Computed values

According to DFT (r2SCAN), tetragonal LuNi₄As₂ (P4₂/mnm, no. 136) (r2SCAN structure) has a ballistic conductance per area (across the (001) plane) of 0.575 ×10¹⁵ S/m², a ballistic conductance per area (across the (100) plane) of 0.349 ×10¹⁵ S/m², a ballistic conductance per area (across the (110) plane) of 0.366 ×10¹⁵ S/m², a ballistic conductance per area (across the (101) plane) of 0.537 ×10¹⁵ S/m² and a ballistic conductance per area (across the (111) plane) of 0.511 ×10¹⁵ S/m².
According to DFT (r2SCAN), TaRhTe4 (Pmn21) (r2SCAN structure, axes a < b < c) (remark: without dispersion, so weakly bound layers or chains may lie too far apart; its Fermi surface is small, so slight doping could change this greatly) has a ballistic conductance per area (across the (111) plane) of 0.0584 ×10¹⁵ S/m².
At the hybrid DFT (HSE06) level, Ba5Al5Sn (P-6m2) (r2SCAN structure) shows a ballistic conductance per area (across the (0001) plane) of 0.111 ×10¹⁵ S/m², a ballistic conductance per area (across the (10-10) plane) of 0.144 ×10¹⁵ S/m², a ballistic conductance per area (across the (11-20) plane) of 0.151 ×10¹⁵ S/m² and a ballistic conductance per area (across the (10-11) plane) of 0.152 ×10¹⁵ S/m².
At the DFT (r2SCAN) level, hexagonal LuPdAl (P6̄2m, no. 189) (remark: not checked against measurements; the lattice has imaginary phonons at 295 K in one or more functionals) shows a ballistic conductance per area (across the (0001) plane) of 0.741 ×10¹⁵ S/m², a ballistic conductance per area (across the (10-10) plane) of 0.436 ×10¹⁵ S/m², a ballistic conductance per area (across the (11-20) plane) of 0.443 ×10¹⁵ S/m², a ballistic conductance per area (across the (10-11) plane) of 0.737 ×10¹⁵ S/m² and a ballistic conductance per area (mean over all planes) of 0.606 ×10¹⁵ S/m².